When a neutral Au-on-Pd antisite in SrPd3Au2 (P6/mmm) (36-atom cell, from the pure elements) is calculated with r²SCAN+SOC (remark: doubtful: it includes the strain energy of another functional's geometry), the E_form is -0.27 eV. We ran r²SCAN+SOC on A15 Mo3Pt (#223) and found that its mean density of states in a window of roughly ±0.4 eV centred on E_F is 0.972 states/eV per atom. We ran PBEsol on the neutral boron interstitial in MgPd2Cu (#123) (supercell size: 32 atoms, reference: pure elements) and found that its E_form is -0.22 eV. We ran r2SCAN on a substitutional gallium impurity at the boron site in HfB12 (#225) (with 2.08% gallium) and found that its a is 7.447 Å, its ⟨d⟩ from the doped site to its 5 NNs is 2.019 Å and its ΔV/V (per-atom volumes) is 3.054 %. We ran HSE06 on a (110)-oriented surface of Ti4MnRh3 (#123) (10.5 Å thick) and found that its mean density of states in a window of roughly ±0.2 eV centred on E_F is 0.481 states/eV per atom. When a two-dimensional crystal of CoTeI (#12) (thickness 1 layer) is calculated with TM, the E_vac − E_CBM is 4.14 eV. When a substitutional sulfur impurity at the oxygen site (site 3 of 4) in Cu4In3GaO8 (#10) (1 in every 16 substituted) is calculated with HSE06, the substitution energy E_sub is 2.62 eV. We ran PBEsol on Ga3AlP2SbAs (#1) (remark: doubtful: the gap is so narrow that the bands may be inverted) and found that its hole effective mass m_h* harmonically averaged over directions is 0.130 m_e. When Hf3Sc3Ru4Ga2 (I4/mmm) is calculated with r2SCAN, the formation enthalpy is -0.74 eV atom⁻¹. When SrCu2AsSb (P4/nmm) is calculated with PBEsol (remark: without LO-TO splitting), the highest phonon wavenumber at q = 0 (without LO–TO splitting) is 203 cm^-1. We ran PBEsol on the (100) surface of In3Al2P3As2 (Imm2) (6.1 Å film) and found that its ionization potential is 5.08 eV. We ran HSE06 on neutral antisite silicon on the rhodium sublattice in SrRh2SiAs (#107) (25-atom supercell) and found that its mean density of states in a window of roughly ±0.4 eV centred on E_F is 0.311 states/eV per atom. When Mg2CdZn2S5 (I-4m2) is calculated with MACE-MPA-0 (machine-learned potential), the C44 is 30.18 GPa, the Poisson's ratio (Voigt–Reuss–Hill average) is 0.336, the polycrystalline longitudinal sound velocity is 5.200 km/s, the isotropic aggregate V_S is 2.585 km/s and the Debye temperature (elastic) is 305.9 K. When a (100)-oriented surface of UNi2P2 (#139) (7.4 Å thick) is calculated with PBEsol+SOC, the mean density of states in a window of roughly ±0.2 eV centred on E_F is 1.492 states/eV per atom, the maximum site-projected spin moment is 2.076 Bohr magnetons and the maximum absolute local orbital moment is 2.447 Bohr magnetons. We ran r²SCAN+SOC on a substitutional aluminum impurity at the zinc site in BaAuZn2Si (#107) (1 in every 10 substituted) (remark: doubtful: it includes the strain energy of another functional's geometry) and found that its substitution energy E_sub is -0.26 eV. We ran PBEsol on the (101) surface of Zr4PdAg (P4/mmm) (12.6 Å film) and found that its γ_surf is 2.02 J/m^2. When Ta5Cu4Ge4 (#2) is calculated with r2SCAN, the a is 3.666 Å, the cell length b is 7.475 Å and the cell parameter along the c axis is 7.476 Å. We ran EAM (force field) on CoCu8 (#139) and found that its bulk modulus K is 134 GPa. We ran r²SCAN+rVV10 on ZrPdNiSn (#216) and found that its mean density of states in a window of roughly ±0.4 eV centred on E_F is 0.471 states/eV per atom. We ran PBEsol on a neutral native gallium interstitial in Ga3AlSb4 (#115) (32-atom supercell) and found that its calculated largest energy gap near the Fermi level is 0.318 eV and its calculated energy of the lowest unoccupied state relative to the highest occupied state is 0.000 eV. When a neutral antimony-site vacancy (site 3 of 3) in In5AlSb6 (#115) (24-atom supercell) is calculated with r2SCAN, the mean outward displacement of first-shell atoms from the defect site is -0.279 Å and the largest displacement of a host atom is 0.652 Å. When a substitutional phosphorus impurity at the sulfur site in AgInGeS4 (#82) (1 in every 20 substituted) is calculated with LDA (remark: doubtful), the calculated largest energy gap near the Fermi level is 0.726 eV. We ran PET-OMat-S (machine-learned potential) on Cd2SnS2Se (#156) and found that its V/N is 23.2 Å³/atom. When a (010)-oriented surface of GaAlBAs3 (#8) (9.4 Å thick) is calculated with HSE06, the E_vac − E_CBM is 4.18 eV.